DFT results

r2SCAN meta-GGA predicts that B1 yttrium monoarsenide has a highest phonon energy ħω_max of 29 meV.

r²SCAN and HSE06 predicts that CoSrOSe [P63mc] has a band center of the strongest IR absorption of 572 cm^-1, an integrated IR intensity (strongest peak) of 598 km/mol, a total infrared absorption intensity of 1422 km/mol and a highest infrared-active longitudinal optical mode frequency of 648 cm^-1.